Relaxed structures from a DFT study of these cases, among others:
- the reaction HF(g) → HF(surface, split or whole) on a rearranged form of fluorinated wurtzite ZnO(10-10), with F, after adsorbing 0.7 HF per nm²
- the removal of one surface atom as ZnF2(g) on a rearranged form of fluorinated wurtzite ZnO(10-10), with F, after adsorbing 0.7 HF per nm²
- the reaction HF(g) → HF(surface, split or whole) on a rearranged form of fluorinated wurtzite ZnO(10-10), with F, after adsorbing 1.5 HF per nm²
- the removal of one surface atom as ZnF2(g) on a rearranged form of fluorinated wurtzite ZnO(10-10), with F, after adsorbing 1.5 HF per nm²
- the removal of one surface atom as H2O(g) on a rearranged form of fluorinated wurtzite ZnO(10-10), with F, after adsorbing 1.5 HF per nm²
- the reaction HF(g) → HF(surface, split or whole) on a rearranged form of fluorinated wurtzite ZnO(10-10), with F, after adsorbing 3.0 HF per nm²
- the removal of one surface atom as ZnF2(g) on a rearranged form of fluorinated wurtzite ZnO(10-10), with F, after adsorbing 3.0 HF per nm²
- the removal of one surface atom as H2O(g) on a rearranged form of fluorinated wurtzite ZnO(10-10), with F, after adsorbing 3.0 HF per nm²

They can include metastable forms and reference structures, such as a clean host or a free molecule. Learned potentials proposed many of the starting structures, and made any amorphous part.

The surface at one coverage (F40H8O48Zn64), relaxed in r2SCAN+rVV10 with the first 72 atoms held:
160
Lattice="12.9027 0 0 0 10.3924 0 0 0 32" pbc="T T F"
F 0.228 5.084 2
F 6.679 5.086 2.002
F 0.231 10.291 2
F 6.679 10.28 2.001
F 3.348 4.795 2.56
F 9.8 4.792 2.567
F 3.35 9.99 2.565
F 9.803 9.985 2.575
Zn 5.143 0.086 3.165
Zn 11.598 0.092 3.163
Zn 5.142 5.278 3.165
Zn 11.596 5.282 3.165
Zn 1.609 5.006 3.352
Zn 8.059 5.004 3.354
Zn 1.609 10.204 3.354
Zn 8.057 10.197 3.355
O 4.894 1.881 3.752
O 11.345 1.885 3.753
O 4.891 7.072 3.755
O 11.343 7.074 3.755
F 1.657 1.815 3.924
F 8.106 1.809 3.923
F 1.655 7.01 3.924
F 8.105 7.008 3.924
Zn 6.365 2.623 4.646
Zn 12.816 2.628 4.646
O 0.067 4.546 4.565
O 6.515 4.541 4.564
Zn 6.362 7.818 4.645
Zn 12.815 7.821 4.645
O 0.065 9.74 4.562
O 6.511 9.736 4.564
Zn 3.394 2.386 4.68
Zn 9.843 2.387 4.68
Zn 3.392 7.582 4.68
Zn 9.842 7.583 4.68
F 2.96 4.326 4.984
F 9.396 4.321 4.989
F 2.952 9.521 4.988
F 9.393 9.515 4.994
Zn 0.012 5.168 6.414
Zn 6.463 5.165 6.413
Zn 0.011 10.362 6.412
Zn 6.462 10.361 6.413
O 0.014 1.943 6.505
O 6.466 1.941 6.506
O 0.015 7.141 6.506
O 6.466 7.138 6.506
O 3.229 1.921 6.573
O 9.68 1.92 6.573
O 3.228 7.118 6.574
O 9.68 7.115 6.574
Zn 3.212 5.186 6.766
Zn 9.664 5.185 6.766
Zn 3.213 10.382 6.767
Zn 9.664 10.382 6.767
Zn 1.595 2.583 7.441
Zn 4.875 2.57 7.447
Zn 8.046 2.583 7.441
Zn 11.327 2.569 7.447
Zn 1.595 7.781 7.441
Zn 4.876 7.765 7.447
Zn 8.047 7.78 7.441
Zn 11.326 7.766 7.447
O 1.552 4.545 7.519
O 4.884 4.542 7.481
O 8.002 4.544 7.52
O 11.336 4.541 7.481
O 1.551 9.742 7.519
O 4.884 9.737 7.481
O 8.002 9.741 7.52
O 11.336 9.738 7.481
Zn 4.958 0.006 9.329
O 11.321 1.943 9.32
O 1.588 1.951 9.328
O 4.877 1.963 9.338
O 8.021 1.971 9.338
Zn 4.969 5.177 9.346
Zn 11.418 5.187 9.335
O 4.871 7.142 9.317
O 8.054 7.143 9.314
O 11.338 7.15 9.333
O 1.577 7.154 9.334
Zn 11.431 10.374 9.348
Zn 7.952 0.016 9.355
Zn 1.481 5.194 9.359
Zn 7.936 5.182 9.383
Zn 1.479 10.385 9.374
O 3.227 4.497 10.025
O 3.23 9.697 10.044
O 9.685 4.498 10.051
O 9.69 9.7 10.054
Zn 3.229 2.486 10.211
Zn 9.678 2.49 10.174
Zn 3.23 7.687 10.172
Zn 9.685 7.688 10.174
Zn 6.466 7.762 10.336
O 6.449 9.729 10.324
Zn 0.004 2.557 10.372
Zn 6.444 2.629 10.405
O 12.893 4.527 10.364
O 6.44 4.583 10.403
Zn 0.009 7.794 10.397
O 12.896 9.754 10.408
H 3.188 4.687 10.982
H 9.757 4.693 11.008
H 3.248 9.894 11.001
H 9.691 9.894 11.011
F 3.258 7.044 12.04
F 3.162 1.829 12.062
F 9.682 1.918 12.061
F 9.663 7.121 12.063
O 6.476 1.898 12.19
O 12.869 1.936 12.187
O 0.011 7.078 12.19
O 6.49 7.169 12.152
Zn 6.448 10.38 12.24
F 4.59 4.215 12.285
F 1.976 4.456 12.263
F 10.92 4.53 12.301
Zn 0.015 5.158 12.306
F 1.899 9.577 12.325
F 4.548 9.609 12.291
F 8.358 9.677 12.305
Zn 0.01 0.024 12.439
F 8.279 4.473 12.362
F 11.01 9.579 12.372
Zn 6.366 5.245 12.476
Zn 1.486 2.673 13.344
Zn 7.968 2.662 13.318
Zn 11.376 2.718 13.344
Zn 1.521 7.812 13.323
Zn 11.398 7.795 13.324
Zn 4.945 7.864 13.293
Zn 7.959 7.89 13.302
Zn 4.963 2.556 13.406
Zn 9.669 0.058 13.741
Zn 3.268 5.193 13.684
Zn 9.616 5.286 13.734
Zn 3.2 0.037 13.761
O 12.893 3.923 13.929
F 0.007 9.019 13.994
F 6.423 9.141 13.972
F 6.452 3.8 14.069
O 4.902 6.103 14.133
F 1.586 0.959 14.255
F 11.197 1.04 14.31
F 3.153 3.349 14.34
F 9.655 3.391 14.317
F 8.034 6.243 14.348
F 3.228 8.523 14.309
F 8.152 1.044 14.369
F 1.745 6.18 14.352
F 9.559 8.605 14.369
O 4.657 1.017 14.504
O 11.08 6.287 14.511
H 5.426 0.484 14.74
H 12.887 4.472 14.721
H 5.322 5.934 14.981
H 10.802 6.652 15.358
